Calculated properties

When the (131) surface of PbHg5Cd12Se6S12 (Cm) is calculated with r2SCAN+rVV10, the γ$_{surf}$ is 0.41 J/m2.
We ran r²SCAN on a dilute Cu solute in Ta$_{3}$C$_{2}$ (R$\bar{3}$, No. 148) and found that its copper heat of solution is 2.47 eV, its enthalpy of solution of Cu at saturation is 2.47 eV, its volume change per Cu solute atom is -1.4 Å^3 and its excess of the dissolution enthalpy at saturation over its element-referenced value is 0.00 eV.
When Os$_{2}$AsP$_{3}$ (Pm, No. 6) is calculated with r2SCAN+rVV10, the crystallographic density D$_{x}$ is 9.96 g/cm^3, the signed distance to the hull of all other phases (positive above) is 13 meV atom⁻¹ and the atomization energy per atom is 5.67 eV atom⁻¹.
When Be4ZrN4 (P4/nbm) is calculated with HSE06, the calculated E$_{g}$^dir is 2.62 eV.
When Co$_{3}$ZrSc$_{2}$Si$_{3}$ (Pnma, No. 62) is calculated with r²SCAN, the average formation energy E$_{f}$ for a vacancy set is 2.51 eV.
When Nb$_{4}$Ir$_{2}$N$_{3}$ (R3m, No. 160) is calculated with r²SCAN, the calculated bandgap is 0.00 eV.
We ran r²SCAN on a (100)-oriented surface of Ti$_{3}$GeO$_{8}$ (P4$_{1}$22, No. 91) (another termination) and found that its γ$_{surf}$ is 0.84 J/m2.
When manganostibite (Mn$_{7}$SbO$_{12}$As) is calculated with r2SCAN+U (remark: the magnetic order is undecided), the net spin moment is 0.24 μ_B/atom.
We ran r2SCAN+U on CuMnPO4 (Cmcm) and found that its shear modulus is 48 GPa and its Young's modulus (Y) is 129 GPa.
We ran HSE06 on Al$_{7}$InMn$_{3}$SrTe$_{16}$ (P1, No. 1) and found that its calculated E$_{g}$^dir is 2.27 eV, its crystallographic density D$_{x}$ is 4.58 g/cm^3 and its signed distance to the hull of all other phases (positive above) is 50 meV atom⁻¹.
When a dilute Cu solute in PtCo$_{2}$Fe (P4/mmm, No. 123) is calculated with r²SCAN, the copper heat of solution is 0.09 eV, the enthalpy of solution of Cu at saturation is 0.26 eV, the volume change per Cu solute atom is 1.1 Å^3 and the excess of the dissolution enthalpy at saturation over its element-referenced value is 0.17 eV.
We ran r2SCAN+U on WFe$_{2}$MgSr$_{6}$O$_{14}$ (P4, No. 75) and found that its crystallographic density D$_{x}$ is 5.74 g/cm^3 and its signed distance to the hull of all other phases (positive above) is 13 meV atom⁻¹.
We ran r²SCAN on CsHf8Ta8C8P4Se8 (P-6m2) and found that its shear modulus is 30 GPa and its Young's modulus (Y) is 76 GPa.
When coesite (silica) is calculated with HSE06, the calculated bandgap is 7.71 eV. In the lab, SiO2 (amorphous, fused silica) shows a band gap of 9.0 eV (298 K).
We ran r2SCAN+rVV10 on a (100)-oriented surface of OsRe$_{16}$MoAs$_{42}$ (Cm, No. 8) and found that its γ$_{surf}$ is 1.11 J/m2.
We ran RPBE on AlGaMo (Cmcm, No. 63) and found that its O adsorption energy (RPBE) is -0.40 eV, its RPBE adsorption energy of CO is -1.74 eV and its RPBE adsorption energy of O relative to that of CO is 1.34 eV.
When PdAg$_{2}$RbCsTe$_{3}$ (Pbcm, No. 57) is calculated with r2SCAN+rVV10, the net spin moment is 0.00 μ_B/atom.
When PtNiO$_{2}$ (R$\bar{3}$m, No. 166) is calculated with r²SCAN, the net spin moment is 0.26 μ_B/atom.
We ran HSE06 on Ni$_{2}$GaO$_{5}$B ludwigite and found that its net spin moment is 0.00 μ_B/atom.
When Nb4SiC2 (Cmcm) is calculated with r²SCAN, the bulk modulus B$_{0}$ is 239 GPa.
We ran r2SCAN+U, at the excited state's structure on Gd$_{9}$La$_{7}$Si$_{8}$O$_{40}$ (P1, No. 1) (site: La1) and found that its energy depth of the 5d state of trivalent cerium below the conduction-band edge is 0.75 eV.
When Hf$_{2}$AgTe$_{2}$ (I4/mmm, No. 139) is calculated with r2SCAN+D4, the crystallographic density D$_{x}$ is 9.86 g/cm^3 and the DOS at the Fermi level is 0.293 per eV per atom.
When CuMg3AlTe5 (P21) is calculated with r2SCAN+rVV10, the bulk modulus B$_{0}$ is 45 GPa.
We ran HSE06 on K2NiF4-type AlNdCaO$_{4}$ (I4mm, No. 107) (remark: without spin-orbit coupling) and found that its HSE06 minimum same-k energy spacing from the lowest conduction band to the next near the conduction band minimum (up to 5 eV) is 1.79 eV.
When Al$_{15}$ZrHfPa$_{3}$Lu$_{20}$C$_{32}$ (Cm, No. 8) is calculated with r²SCAN, the formation energy is -0.56 eV atom⁻¹.
We ran HSE06 on Mo$_{3}$WV$_{4}$O$_{22}$ (Cc, No. 9) and found that its calculated E$_{g}$^dir is 2.45 eV.
We ran HSE06, as a correction to r2SCAN+rVV10 on a (001)-oriented surface of Ge$_{3}$Se$_{5}$F$_{2}$ (P2$_{1}$, No. 4) and found that its ionisation potential at the HSE06 level is 8.09 eV and its HSE06 electron affinity is 5.91 eV.
We ran r²SCAN on a (11$\bar{2}$2)-oriented surface of Hf$_{7}$N (P6$_{3}$/mmc, No. 194) and found that its electron work function is 3.22 eV.
When Bi$_{3}$Zr$_{2}$Sc$_{3}$ (P6$_{3}$/mcm, No. 193) is calculated with r2SCAN+rVV10, the net spin moment is 0.00 μ_B/atom.
When Zr$_{2}$CCl (R$\bar{3}$m, No. 166) is calculated with r2SCAN+rVV10, the bulk modulus B$_{0}$ is 112 GPa.
We ran GGA-PBEsol on a (213)-oriented surface of AlRe$_{4}$Ta$_{3}$ (I4/mmm, No. 139) and found that its γ$_{surf}$ is 3.53 J/m2.
When SbAs$_{3}$O$_{6}$ (P2$_{1}$, No. 4) is calculated with r2SCAN+rVV10, the formation energy is -1.34 eV atom⁻¹.